When thermal ALD cycle Mo(C6H6)(CO)3/purge/HI/purge/H2/purge for Mo growth on Mo(110) (doses: 10 Pa for 2 s then 100 Pa for 10 s then 100 Pa for 10 s, with 5 s purges) is calculated with a mean-field microkinetic model on r2SCAN+rVV10//rev-vdW-DF2 (worse than guessing on published processes) (remark: this model missed its lab check; the model has no sink for the precursor's carbon, so any that stays limits growth; no growth of Mo, with solid MoC favoured; that may be false, as this functional puts deposition too far uphill; the lack of growth may be false, as a ligand can't leave in the model), the net Mo atom uptake per ALD cycle at 100 °C is 0.00 atoms/nm² and the net Mo atom uptake per ALD cycle at 200 °C is 0.00 atoms/nm². We ran a mean-field microkinetic model on RPBE//rev-vdW-DF2 (worse than guessing on published processes) on thermal ALD of MoSi2 on the Si-terminated (112) face of MoSi2 in its tetragonal structure (Mo(PF3)6 pulse, then Si2Cl6 pulse, then H2 pulse) (doses: 10 Pa for 2 s then 100 Pa for 10 s then 100 Pa for 10 s, with 5 s purges) (remark: this model missed its lab check; no growth of MoSi2; that may be false, as this functional puts deposition too far uphill) and found that its net Mo atom uptake per ALD cycle at 100 °C is 0.00 atoms/nm², its net Si atom uptake per ALD cycle at 100 °C is 0.00 atoms/nm², its net Mo atom uptake per ALD cycle at 200 °C is 0.00 atoms/nm², its net Si atom uptake per ALD cycle at 200 °C is 0.00 atoms/nm², its net Mo atom uptake per ALD cycle at 300 °C is 0.00 atoms/nm² and its net Si atom uptake per ALD cycle at 300 °C is 0.00 atoms/nm². When Mo3Si thermal ALD (substrate: Si-terminated Mo3Si(110), pulse 1: Mo(N(CH3)2)4, pulse 2: SiCl4, pulse 3: H2) (doses: 10 Pa for 2 s then 100 Pa for 10 s then 100 Pa for 10 s, with 5 s purges) is calculated with a mean-field microkinetic model on rev-vdW-DF2 (worse than guessing on published processes) (remark: this model missed its lab check; growth from the precursor alone may be false; the model has no sink for the precursor's carbon, so any that stays limits growth; saturation is unsure, as dense layers rebuild the surface; self-limited growth; the precursor alone deposits more if its residues can form a compound), the net Mo atom uptake per ALD cycle at 300 °C is 6.2 atoms/nm², the net Si atom uptake per ALD cycle at 300 °C is 1.9 atoms/nm², the net Mo atom uptake per ALD cycle at 400 °C is 5.4 atoms/nm² and the net Si atom uptake per ALD cycle at 400 °C is 1.7 atoms/nm².